Simulation summary

Task: estimate the GGA-PBEsol result for ZrNbGe2Sb2 in P4mm.
Answer: formation energy -0.55 eV/atom

Q: What does PET-OMat-S+D3(BJ) (machine-learned potential) give for BiPS2I2 in Pm?
A: The lowest optical phonon at the zone centre (negative if imaginary) is -200.3 cm⁻¹.

Task: estimate the r²SCAN result for monoclinic Cu₃Y₂AlO₆ in C2/m, monoclinic.
Answer: formation energy -2.47 eV/atom

Q: What does r2SCAN+D3(BJ)-ATM+SOC give for rhombohedral Sr₂Au₃Sn in R3̄m, rhombohedral?
A: The formation energy is -0.66 eV/atom.